Computed values

Within PET-OMat-S (machine-learned potential), Pt [Im-3m] is found to have an energy relative to fcc of 83.03 meV per atom.
Within PW91, dhcp Al [P6₃/mmc, #194] (remark: doubtful: it includes the strain energy of another functional's geometry) is found to have an energy relative to fcc of 13.64 meV per atom.
Within DFT-PBE, hexagonal close-packed Ni is found to have an energy relative to fcc of 27.11 meV per atom, a polycrystalline Poisson's ratio ν (Hill average) of 0.327, an isotropic aggregate VP of 5.771 km s⁻¹, a S-wave velocity of the polycrystalline material of 2.924 km s⁻¹ and a θD^el of 440.1 K. Experiment gives Ni (Fm-3m) a transverse speed of sound of 2.972 km/s (commercially pure). Experiment gives Ni (fcc, Fm-3m) a Poisson's ratio of 0.3. Experiment gives Ni (phase not stated) a longitudinal speed of sound of 6.04 km/s (bulk (plate) velocity) and a Debye temperature of 450 K (low-temperature limit, approximate).
Within MEAM (force field), bcc Cu is found to have an energy relative to fcc of 81.35 meV per atom.
Within PW91, hcp Pd [P63/mmc] (remark: doubtful) is found to have an energy relative to fcc of 28.63 meV per atom.
Ir [Im-3m] was studied in SevenNet-l3i5 (machine-learned potential), where its energy relative to fcc equals 168.1 meV per atom.
Within DFT-r2SCAN, 2H-Ag (remark: doubtful: it includes the strain energy of another functional's geometry) is found to have an energy relative to fcc of 1.01 meV per atom.